formula; system; functional; remark; result
F-covered amorphous SiO2 (4.1 F atoms/nm²); ligand transfer F* + SOCl2 → Cl* + SOFCl, which hands Cl to a top Si atom (originally bonded to 3 O and 1 F), 1.45 nm² cell; HSE06-D3(BJ)//r2SCAN+rVV10; "r2SCAN+rVV10 missed its lab check on barriers; one patch of a glass that a learned potential made; the surface is metastable, as it has a lower form"; "activation barrier (from the adsorbed state) 2.55 eV; transition-state energy (relative to the separated reactants) 1.99 eV; reverse barrier (from the adsorbed products) 1.93 eV; overall barrier (largest rise from any state to a later one, desorption included) 2.55 eV"
Ge(110) with a single hydrogen atom chemisorbed on each first-layer germanium atom; "etch step (*Ge)Ge(OH)3 + H2O(g) + NH3(g) → *GeH + Ge(OH)4(g) + NH3(g) (H2O breaking the last Ge-Ge back bond, with NH3 as the proton's relay; once the site has reacted with 2 H2O), 1.36 nm² cell"; rev-vdW-DF2//r2SCAN+rVV10; r2SCAN+rVV10 missed its lab check on barriers; "activation barrier (from the adsorbed state) 0.86 eV; transition-state energy (relative to the separated reactants) -0.12 eV; overall barrier (largest rise from any state to a later one, desorption included) 0.86 eV"
Si(100)-(2×1), with one Cl on each dimer atom; "etch step (*O)2(*SiCl)SiCl → the surface without it + SiCl2(g) (SiCl2 leaving, with its neighbour's Cl; O inserted in two of its back bonds), 1.18 nm² cell"; r2SCAN+rVV10; "this method missed its lab check on barriers; a spin crossing wasn't calculated; for the first to leave a perfect terrace; its electronic state is in doubt; other bonds change too; the products lie above the transition state; the saddle covers only part of the step"; activation barrier 2.98 eV